Calculated properties

As4SeS3Cl4 (Cm) was studied in rSCAN (remark: doubtful: it includes the strain energy of another functional's geometry), where its mixing enthalpy with respect to P21/m AsSCl and P21/m AsSeCl equals -14.98 meV atom⁻¹.